DFT results

In2GaTe3 in P-3m1 was studied in LDA (remark: doubtful), where its near-Fermi-level density of states (DOS, window half-width ≈ 0.2 eV) equals 0.384 states/eV per atom. Within PBE, half-Heusler HfNiSi (remark: doubtful) is found to have a static dielectric constant of 24.3.